First-principles data

Task: estimate the HSE06, on the structure from r²SCAN result for Al2V4O9 [#165].
Answer: ion-clamped dielectric constant from the HSE06 hybrid functional 5.04

Task: estimate the HSE06, on the structure from r²SCAN result for CsCuO [#63].
Answer: ion-clamped dielectric constant from the HSE06 hybrid functional 3.28

Q: What does HSE06, on the structure from r²SCAN give for K2Hg3Ge2Se8 [#41]?
A: The ion-clamped dielectric constant from the HSE06 hybrid functional is 5.56.

Task: estimate the HSE06, on the structure from r²SCAN+rVV10 result for HgTeI [#12].
Answer: ion-clamped dielectric constant from the HSE06 hybrid functional 7.79

Q: What does HSE06, on the structure from r²SCAN+rVV10 give for BiGaO3 [Pcca]?
A: The ion-clamped dielectric constant from the HSE06 hybrid functional is 4.56.

Q: What does HSE06, on the structure from r²SCAN+rVV10 give for CdGaAsS [#31]?
A: The ion-clamped dielectric constant from the HSE06 hybrid functional is 7.54.

Task: estimate the HSE06, on the structure from r²SCAN result for ZnBeO2 [#122].
Answer: ion-clamped dielectric constant from the HSE06 hybrid functional 3.41

Task: estimate the HSE06, on the structure from r²SCAN+rVV10 result for Bi2Ge2S5 [#164].
Answer: ion-clamped dielectric constant from the HSE06 hybrid functional 15.13